DFT results

r²SCAN on r²SCAN+rVV10 geometries gives a slab model of the orthorhombic Pbcn ZrO2 (011) surface (free-standing, 8 cation layers) (Miller indices referred to a 5.0 × 5.6 × 5.2 Å cell, 2 H2O adsorbed per 38 Å² surface cell on each side) (remark: the same calculation in r2SCAN+rVV10 missed its lab check; the Pbcn crystal isn't quite a minimum; it may have no barrier to the lower form; rough, as the bare film leaves this phase; only metastable) an average adsorption energy E_ads per H2O molecule, referenced to the clean slab (negative if favourable) of -1.558 eV.